Simulation summary

Calculations on a substitutional Zn impurity at the Al site (Zn_Al) in Zr3In2Al [P4/mmm] (1 in 4) with hybrid DFT (HSE06) yield a mean density of states in a window of roughly ±0.4 eV centred on E_F of 0.511 states/eV per atom.
Calculations on Hf2Ge [I4/mcm] with rev-vdW-DF2 yield a mean density of states in a window of roughly ±0.4 eV centred on E_F of 0.432 states/eV per atom.
Calculations on a substitutional Au impurity at the Mg site (Au_Mg) (next to 4 Ag and 4 Mg) in Mg2LaAg [F-43m] (1 in 16) with DFT (r2SCAN) yield an a-axis lattice constant of 7.301 Å, a ⟨d⟩ from the doped site to its 8 NNs of 3.087 Å and a volume change per atom of -0.918 %.
With SOGGA, we obtain for the (100) surface of ordered In0.5Ga0.5P0.5Sb0.5 [Pmm2] (14.7 Å film) an electron affinity of 4.2 eV.
With r²SCAN+D3(BJ), we obtain for Ti3Te2 [I4/mmm] a mean density of states in a window of roughly ±0.2 eV centred on E_F of 0.746 states/eV per atom.
With PET-MAD-S 1.6+D3(BJ) (machine-learned potential), we obtain for AtBr2Cl [Cmc21] a mean atomic volume of 34 Å³ per atom.
With r²SCAN+D3(BJ)-ATM, we obtain for a substitutional Se impurity at the Br site (Se_Br) (site 1 of 3) in NaGaBr4 (sodium tetrabromogallate) [Pnma] (1 in 16) a total magnetic moment per cell of 1 μB and a largest atomic spin magnetic moment of 0.540 μB.
With DFT (r2SCAN), we obtain for a substitutional Pb impurity at the Cu site (Pb_Cu) in chalcopyrite CuBS2 (1 in 8) an a-axis lattice constant of 5.155 Å, a lattice parameter c of 8.883 Å, a ⟨d⟩ from the doped site to its 4 NNs of 2.639 Å and a volume change per atom of 4.937 %.
Calculations on ordered Mg0.25Hg0.75S [P-43m] with HSE12 yield a conduction-band effective mass of 0.14 m_e.
With PET-OMat-S (machine-learned potential), we obtain for the (100) surface of Nb4Ru5Co [C2/m] (13.3 Å film) a surface energy per unit area of 2.4 J m⁻².
Calculations on a substitutional Zn impurity at the In site (Zn_In) in Sc2InAlC [P4/mmm] (25% Zn) with BEEF-vdW yield a mean density of states in a window of roughly ±0.4 eV centred on E_F of 0.369 states/eV per atom.
Calculations on Au2AgZn [P4/mmm] with DFT (PBEsol) yield a lowest zone-centre optic mode frequency (negative when imaginary) of 66.76 1/cm.
Calculations on S substituting for Sn in antiperovskite Sr3SnO [Pm-3m] (1 in 8) with SevenNet-0 (machine-learned potential) yield an energy of substitution of -0.7 eV.
Calculations on a substitutional C impurity at the B site (C_B) in Ta5GaB2 [Fmmm] (1 in 8) with rMS-RPBEl (remark: doubtful: it includes the strain energy of another functional's geometry) yield an energy of substitution of 0.9 eV.
With DFT (PBEsol), we obtain for CaMgAgGa [F-43m] a calculated electronic band gap of 0.0 eV.
Calculations on a neutral vacant Ba site (Va_Ba) in Ba2MgAl7 [P-4m2] (30-atom cell, from the pure elements) with hybrid DFT (HSE06) (remark: doubtful: it includes the strain energy of another functional's geometry) yield a ΔE_f of 3.5 eV.
With HISS, we obtain for the (0001) surface of NiGeO3 [R-3] (4.5 Å film) a net spin moment of 0.4 μ_B/atom.
With PBEsol+DMFT, we obtain for a (11-20)-oriented film of CuO2Br (about 9 Å thick (on the ordered crystal's own axes), with Ni for the outermost Cu) a largest long-lived d-shell local moment in the paramagnetic state of 1.071 μB, a maximum short-time (τ = 0) d-shell moment of 1.538 μB and a quasi-particle mass in units of the bare band mass of 2.986.
Calculations on the (110) surface of fluorite-type PtSn2 [Fm-3m] (9.1 Å film) with MACE-MPA-0 (machine-learned potential) yield a surface energy per unit area of 0.6 J m⁻².
With DFT (r2SCAN), we obtain for the (110) surface of In2BiO5 [C2/c] (10.0 Å film) (remark: doubtful: the cells may differ in a second way, such as a distortion that only some of them made, so their differences needn't come from the stated change) a calculated electronic band gap of 1.5 eV.
Calculations on MnMoP2 [P6_3/mmc] with DFT (r2SCAN) yield a net spin moment of 0.6 μ_B/atom.
Calculations on Mn6CoGe [C2/m] with MACE-MPA-0 (machine-learned potential) yield a mean atomic volume of 12 Å³ per atom.
With DFT (PBEsol), we obtain for the (110) surface of ScPtCu [I4mm] (9.5 Å film) an E_vac − E_F of 3.9 eV.
Calculations on the (110) surface of HfTiMoCo [F-43m] (6.6 Å film) with HSEsol yield a mean density of states in a window of roughly ±0.2 eV centred on E_F of 0.839 states/eV per atom.